Computed values

compound, space group, system, method, remark, result, experimental value
BaCu2SiTe2Se2, P3121, -, r²SCAN+rVV10, -, net magnetic moment 0.00 μB per atom, -
tetragonal La4O4TeF2, "I4/mmm, no. 139", -, r2SCAN, -, density 6.24 g/cm³; energy above competing phases 2 meV/atom; cohesive energy 6.60 eV/atom, -
Na8GdGa6Ge5O24(CH4)(BH4), P2, -, r2SCAN, -, formation energy -1.71 eV per atom, -
rhombohedral NbHf2YC2N2, "R-3m, no. 166", -, r2SCAN, -, bulk modulus 245 GPa, -
CsGa(SeO4)2, P-3, -, HSE06, -, theoretical band gap 5.35 eV, -
monoclinic BeZn2MgTe4, "Pc, no. 7", -, QSGW with the vertex, -, band gap by QSGW with the vertex 3.29 eV; least direct gap by QSGW with the vertex 3.29 eV, -
Li2Ga2TiGeO8, P212121, (001) surface, r2SCAN, -, ionization potential 6.31 eV, -
tetragonal AlGaAs2, "P41212, no. 92", -, r²SCAN+rVV10, -, bulk modulus 64 GPa, -
β-Rb2C2O4, -, -, r2SCAN, -, bulk modulus 32 GPa, -
cubic SiSe2, "I-43m, no. 217", Al replacing Si (AlSi), "the study of a defect (r²SCAN, against HSE06's band edges, with one trapped carrier's self-interaction removed)", -, "defect's formation energy in mid-gap, under the growth that favours it -0.22 eV", -
orthorhombic Co8V5Ti3Li3Si8(031) surface, "Pmm2, no. 25", no spin, r2SCAN, may be polar, surface energy 2.54 J/m², -
SrCuZnGaS4, I-4, P on S's site, "r²SCAN, against HSE06's band edges", -, "defect's deepest level, from the nearer band edge 0.95 eV; defect's acceptor level, above the valence-band top 0.95 eV; defect's classical barrier to capture 0.94 eV; peak energy of the acceptor's emission 0.96 eV", -
tetragonal Ga2ZnGeN4, "P-42m, no. 111", -, DD-RSH-CAM with spin-orbit coupling, -, theoretical excess of the least direct gap over the band gap by DD-RSH-CAM 0.00 eV, -
triclinic In11EuGe6Te35I, "P1, no. 1", -, r²SCAN+rVV10, -, volume 38.5 Å³ per atom, -
PdBi, P4/nmm, -, optB86b-vdW, -, formation energy -0.11 eV per atom, -
KAlTa4Te4, C222, -, r²SCAN+rVV10, -, formation energy -0.52 eV per atom, -
rhombohedral CdCa4O5, "R-3m, no. 166", -, r²SCAN+rVV10, -, shear modulus 74 GPa; Young's modulus 186 GPa, -
trigonal Y6O6C2N4Te, "P-3m1, no. 164", -, r2SCAN, -, net magnetic moment 0.00 μB per atom, -
tetragonal Co3Fe13(102) surface, "P4/mmm, no. 123", -, r2SCAN, -, surface energy 2.70 J/m², -
stannite ZnAg2SiS4, -, -, r²SCAN+rVV10, -, density 4.44 g/cm³; cohesive energy 3.71 eV/atom, "ZnAg2SiS4 (monoclinic, Pc): density = 4.366 g/cm³ (calculated from X-ray cell)"
monoclinic Hf5AlLa3Se3S10, "C2/m, no. 12", -, r2SCAN, -, volume 24.1 Å³ per atom, -
rhombohedral Al30MgO45, "R3, no. 146", -, HSE06, -, theoretical least direct gap 4.38 eV, -
TlGeS, P-3m1, -, vdW-DF3-opt2, -, volume 28.3 Å³ per atom, -
orthorhombic La3N2, "Fddd, no. 70", -, r²SCAN+rVV10, -, density 6.63 g/cm³; energy above competing phases 33 meV/atom; cohesive energy 5.72 eV/atom; states at Fermi level 0.52 per eV per atom, -
monoclinic B2TeF6, "P21, no. 4", -, HSE06, -, theoretical least direct gap 2.55 eV, -
Ta3Au2, I4/mmm, (114) surface, r²SCAN+rVV10, -, work function 4.36 eV, -
monoclinic Al20Ga3Zn18As19S20, "Cm, no. 8", -, r²SCANh, -, volume 21.4 Å³ per atom, -
tetragonal RuHf31O64, "P-42m, no. 111", start: r²SCAN, GW (G0W0 from r²SCAN), -, theoretical band gap 3.47 eV, -
tetragonal Cr4Gd4SiO20, "I41/a, no. 88", -, r2SCAN, -, bulk modulus 107 GPa, -
trigonal Mo5W4Se6S36, "P3, no. 143", -, HSE06+D3, -, theoretical band gap 2.31 eV, -
cubic CuLi2F4, "Fd-3m, no. 227", -, r²SCAN+rVV10, -, formation energy -2.51 eV per atom, -
Pt8Ag14F, P3m1, -, r2SCAN, -, formation energy -0.15 eV per atom, -